First-principles data

| Compound | Space group | Theory | Density [g/cm³] | Energy above competing phases [meV/atom] | Cohesive energy [eV/atom] |
|---|---|---|---|---|---|
| BaGeTeO₆ | P312 | r²SCAN | 5.44 | -55 | 4.76 |